{"formula": "an O vacancy near the interface of amorphous HfO2 on amorphous In2O3", "case": "2.0 Å into the amorphous HfO2 from interface 1, total charge +2, reaction: H in the O vacancy + H on a nearby anion → the vacancy + H2", "xc": "HSE06 hybrid DFT", "remark": "one path at one site in one model; the H2 is bound to the site; the end is hardly a minimum; not checked against measurements", "energy of the transition state relative to the final state [eV]": 0.01, "EFS − EIS [eV]": 1.02}
{"formula": "bare molybdenum(110)", "case": "MoO2Cl2 adsorbed on a full inhibitor layer of benzaldehyde (bound by benzaldehyde → C7H5O* + ½ H2; 2.0 per nm²), less one molecule per cell,, in-plane cell area 1.54 nm²", "xc": "rev-vdW-DF2//r²SCAN+rVV10", "remark": "not checked against measurements", "molecular adsorption energy (negative if bound) [eV]": -4.43}
{"formula": "Si(100)-2×1 with both atoms of every dimer capped by a single H", "case": "reaction Si-H* + MoO2Cl2 → Si-Cl* + MoHO2Cl (ligand's swap with surface hydrogen), in-plane supercell area 1.18 nm²", "xc": "r²SCAN+rVV10", "remark": "not checked against measurements", "barrier height referenced to the adsorbed state [eV]": 1.01, "apparent activation energy (TS relative to the separated reactants) [eV]": 0.57, "Eb,rev referenced to the adsorbed products [eV]": 0.51, "ΔE‡_overall, largest rise from any state to a subsequent one, desorption step included [eV]": 1.01}
{"formula": "the gas-phase dissociation TaF(NH2)⁻ → TaF⁻ + NH2", "xc": "ωB97M-V//ωB97X-D3(BJ)", "remark": "not checked against measurements; a ground state's spin is unsure", "D(0 K) [eV]": 4.64}
{"formula": "gaseous GaMe3(PH3)⁺", "case": "doublet, cation of: trimethyl(phosphine)gallium", "xc": "ωB97X-D3(BJ)", "θ_max(C–Ga–P) [deg]": 106}
{"formula": "electron-induced heterolytic cleavage WOF4(AsH3) → WOF3(AsH3)⁺ + F⁻ in the gas phase", "xc": "ωB97M-V//ωB97X-D3(BJ)", "remark": "not checked against measurements", "Eth (thermochemical, 0 K) [eV]": 9.34}
{"formula": "peroxide O-O dimer (self-trapped holes, defect charge +2) in amorphous In-Ga-O (3:1 In:Ga)", "case": "localized within a few Å of an O site at the valence band maximum, originally coordinated by three In at 2.01, 2.09 and 2.11 Å", "xc": "DD-PBE0", "remark": "a learned potential made the glass; not checked against measurements, and a related check on crystals missed; a single hole may be bound too weakly; one site in one model", "effective Hubbard correlation energy U of the defect [eV]": -0.75}
{"formula": "rearranged form of α-cristobalite SiO2(101) with NH2, after replacing 3.7 NH2 per nm² by Cl", "case": "removal of one surface atom as SiCl4(g), 1.63 nm² slab cell", "xc": "HSE06//r²SCAN+rVV10", "remark": "not checked against measurements; an upper bound; the surface is metastable, as it has a lower form", "removal energy at the easiest site found, with any ligands taken from the surface [eV]": 12.89}
{"formula": "diffusion of the Ru vacancy along the coincidence interface of RuAl(110) with Ti(0001)", "case": "10:18 coincidence cell, rotation angle 5.3°, Ti strained by -2.2% and -4.2%", "xc": "RPBE", "remark": "the same calculation in r2SCAN missed its lab check; an idealized interface", "Em along [001] [eV]": 2.30, "Em along [1-10] [eV]": 1.92, "minimum migration barrier over directions, relative to the bulk value [eV]": -0.04, "migration barrier in the easiest direction minus the bulk's, plus the segregation energy [eV]": -0.19}
{"formula": "short-circuited HfN(111)/wz-Al0.67Sc0.33N(0001)/HfN(111) heterostructure with each electrode terminated by its Hf plane", "case": "8-cation-plane alloy slab with ordered zigzag chains of the minor cation, HfN in the NaCl structure epitaxially strained to the slab, atomically abrupt contacts, no domain walls", "xc": "LDA on r²SCAN+rVV10 geometries", "remark": "the same calculation in HSE06 missed its lab check; a band edge is near the Fermi level in r2SCAN+rVV10, so carriers may spill into the film", "φBn at the interface where P points from the electrode into the film [eV]": 0.48, "Φn (P pointing toward the interface) [eV]": 0.08, "p-type Schottky barrier with polarisation pointing away from the interface [eV]": 2.17, "hole SBH at the interface on the head side of the polarization vector [eV]": 2.57}
{"formula": "AlN(0001), with three F for every four top Al atoms", "case": "etch step *AlF + HF(g) → *AlF-F + H (on 1 N) (HF splitting its H-F bond), reactant geometry around one N of the site: r(N-Al) = 1.91, 1.91, 1.91, 1.91 Å, in-plane cell area 1.00 nm²", "xc": "r²SCAN+rVV10", "remark": "the polar slab has an unscreened field; the saddle covers only a later part of the step; charges from the smooth valence density", "Bader charge of the reacting N atom at the transition state [e]": -2.31, "Bader charge of the reacting Al atom at the transition state [e]": 2.45, "Bader charge of the reacting F atom at the transition state [e]": -0.80, "Bader charge of the reacting H atom at the transition state [e]": 0.65}
{"formula": "CuAl", "sg": "C2/m", "case": "(111) surface, outer planes as cut: Cu/Al/Al/Cu2 at depths of 0.0/0.7/0.8/1.1 Å, axes: 12.1 × 4.1 × 6.9 Å", "xc": "rev-vdW-DF2", "remark": "not checked against measurements", "work function Φ [eV]": 4.57}
{"formula": "Ru interstitial in a-TiB2", "case": "starting positions at the largest voids, after relaxation, mean over sites", "xc": "PBEsol on r²SCAN geometries", "remark": "the same calculation in r2SCAN missed its lab check; a learned potential made the glass; the glass settled further at some sites; a lower path may be missing; single hops understate the barrier to diffusion", "migration barrier of the lowest-energy single hop, relative to its starting site [eV]": 2.27, "formation energy of the saddle-point configuration of the lowest-barrier hop, with μ_Ru = E(bulk Ru) [eV]": 1.11}
{"formula": "gas-phase reaction Ru(chd)(CO)2 + SiH3NHSiH3 → RuH(N(SiH3)2)(chd)(CO)2", "case": "second reactant: a molecular model of an imide bridge; surface modeled: silicon nitride; chd: 1,3-cyclohexadiene", "xc": "PBE0-D3(BJ)//ωB97X-D3(BJ)", "remark": "not checked against measurements; part of the path wasn't followed, so the barrier may be higher", "enthalpy barrier at 298 K with respect to the free reactants on the singlet potential energy surface [kJ/mol]": 57.4}
{"formula": "O interstitial in amorphous In-Ga-Zn-O (In:Ga:Zn = 1:2:1)", "case": "at a site where it rests at charge 0 as a peroxide ion, with O bonded to In at 2.11 Å, Zn at 2.11 Å, and O bonded to Ga at 1.85 Å, In at 2.32 Å", "xc": "HISS", "remark": "a learned potential made the glass; not checked against measurements, and a related check on crystals missed; a single hole may be bound too weakly; one site in one model", "transition level ε(-/0) measured down from the CBM [eV]": 1.53, "transition level ε(2-/-) measured down from the CBM [eV]": 2.18, "transition level ε(-/0) measured from the VBM [eV]": 2.29, "transition level ε(2-/-) measured from the VBM [eV]": 1.65}
{"formula": "bixbyite In2O3", "sg": "Ia-3", "case": "Si on In's site next to interstitial O, charge +2, spin 1/2, on the In site with 6 O at a mean 2.19 Å, about C1 symmetry, nucleus: In with 6 O at 2.07 to 2.49 Å, 3.09 Å from the atom with the most spin", "xc": "DD-PBE0 on HSE06 geometries", "remark": "the sign means little, as η is near 1", "¹¹⁵In nuclear quadrupole coupling constant [MHz]": -91.2}